At the DFT-HSE06 level, the (110) surface of Nb4RhPt3 (P4/mmm) (7.9 Å film) shows a theoretical band gap of 0.0 eV.

According to DFT-PBEsol, Ti2RhC (R-3m) has a theoretical band gap of 0.0 eV.

According to DFT-PBEsol, the (100) Mn3Fe surface (I4/mmm) (5.2 Å thick layer) (remark: doubtful) has a theoretical band gap of 0.0 eV.

According to DFT (LDA), the (10-10) Hf3Cu4Si2 surface (P-62m) (21.6 Å thick layer) has a theoretical band gap of 0.0 eV.

According to DFT (LDA), the (11-20) IrAg2CuAl4 surface (P3m1) (6.3 Å thick layer) has a theoretical band gap of 0.0 eV.

At the DFT-HSE06 level, the (110) MgNbCo2 surface (Fm-3m) (6.3 Å thick layer) shows a theoretical band gap of 0.0 eV.

According to DFT (LDA), MnCrIr6 (P-6m2) has a theoretical band gap of 0.0 eV.

According to DFT-r2SCAN, the (10-10) SrPt2CuSi2 surface (P-3m1) (10.8 Å thick layer) has a theoretical band gap of 0.0 eV.

According to DFT-HSE06, Na2AgPO4 (I-42m) has a theoretical band gap of 3.4 eV.

At the DFT-r2SCAN level, BaCaTi2O6 (P4mm) shows a theoretical band gap of 2.2 eV.

According to rVV10, the (10-10) Ti3Al surface (P63/mmc) (14.8 Å thick layer) has a theoretical band gap of 0.0 eV. In the lab, bulk Ti3Al (P63/mmc) shows a band gap of 0 eV (metallic, no gap).

According to DFT-HSE06, LaScHfPt2 (F222) has a theoretical band gap of 0.0 eV.